Formula  System  measured  Method  Remark  Result
orthorhombic palladium monosilicide (011) on orthorhombic barium metasilicate (001)  -  -  r2SCAN+rVV10  this method failed a lab check: work of separation  work of separation (WoS) 1.23 J/m2
film of a-Al0.6Be0.4O1.3 on 4H-SiC  -  -  r2SCAN  a learned potential made the glass  mass density of the insulator 2.639 g/cc; ion-clamped dielectric constant of the insulator 2.576
rhombohedral KLaTe2(0001)/palmierite-type strontium orthovanadate (0001) interface  -  -  r2SCAN+rVV10 with HSE06 band edges  -  valence band lineup (KLaTe2 measured from Sr3V2O8) 2.00 eV; conduction band lineup (KLaTe2 measured from Sr3V2O8) -1.27 eV
cubic boron arsenide (110)/double perovskite tricalcium tungstate (10-1) interface  -  -  r2SCAN+rVV10 with HSE06 band edges  -  valence band lineup (BAs measured from Ca3WO6) 4.11 eV; conduction band lineup (BAs measured from Ca3WO6) 1.25 eV
molybdenum(110) on a rock salt-type magnesium oxide (110) substrate  -  -  r2SCAN+rVV10  -  interface distance d_int 2.27 angstrom
interface of magnesium sulfide with Zn0.875Mg0.125S0.375Se0.5Te0.125 (substrate: GaAs(001))  -  -  HSE06 + SOC  -  conduction band lineup (Zn0.875Mg0.125S0.375Se0.5Te0.125 measured from MgS) -0.562 eV; valence band lineup (MgS measured from Zn0.875Mg0.125S0.375Se0.5Te0.125) -1.704 eV; calculated bandgap of MgS 4.534 eV; calculated bandgap of Zn0.875Mg0.125S0.375Se0.5Te0.125 2.268 eV
hexagonal tungsten carbide (10-10) on α-GaGeTe(0001)  -  -  r2SCAN+rVV10  -  shortest distance across the interface 3.21 angstrom; dipole-induced potential shift at the interface 0.65 eV
fcc aluminum(111) on hexagonal molybdenum diselenide (0001)  -  -  r2SCAN+rVV10  -  shortest distance across the interface 3.14 angstrom; dipole-induced potential shift at the interface -0.35 eV
interface between platinum and indium phosphide (110)  -  Pt on InP: Schottky barrier for electrons = 0.52 eV ((110) face, 300 K, n-type, chemically etched surface, I-V), Schottky barrier for holes = 0.91 eV (p-type, in hydrogen atmosphere)  r2SCAN with HSE06 band edges  this method failed a lab check: a barrier's change between two contacts on one III–V crystal; this method failed a lab check: a barrier's change between two nitrides or other such compounds on Si or Ge  n-type SBH 0.45 eV; p-type SBH 0.88 eV
C2/m As2Te3(100) on P212121 GeF2(100)  -  -  r2SCAN+rVV10  -  work of separation (WoS) 0.16 J/m2; shortest distance across the interface 3.34 angstrom; dipole-induced potential shift at the interface -0.07 eV
cubic lead telluride (100)/cubic SiC2N4(100) interface  -  -  r2SCAN+rVV10 with HSE06 band edges  -  valence band lineup (PbTe measured from SiC2N4) 2.21 eV
tantalum(110) on a paratellurite-type tellurium dioxide (100) substrate  -  -  r2SCAN+rVV10  the interface didn't stay intact  interface distance d_int -0.11 angstrom
Te_Ge at the NiGe(101)/Ge(111) interface  1.79×10¹⁴ per cm²  -  r2SCAN  the reference site may not be converged; an idealized interface; this method failed its lab check  ΔE_seg (bulk Ge → interface) -2.55 eV; interfacial segregation energy relative to bulk NiGe -1.25 eV; impurity energy in bulk NiGe relative to bulk germanium -1.30 eV
interface between MnCoSi and 3C-SiC(001)  -  -  r2SCAN with HSE06 band edges  this method failed its lab check  n-type SBH 0.21 eV; p-type SBH 2.01 eV
a-Al2O3 with a crystalline Nb3HfC4 metal gate, interfacial oxygen 7 nm⁻²  -  -  r2SCAN  a learned potential made the glass; this method failed its lab check  effective work function (EWF) 4.495 eV
hexagonal tungsten diselenide (0001)/tetragonal Sm2O2Te(101) interface  -  -  r2SCAN+rVV10 with HSE06 band edges  4f levels left out  valence band lineup (WSe2 measured from Sm2O2Te) -0.95 eV; conduction band lineup (WSe2 measured from Sm2O2Te) -1.56 eV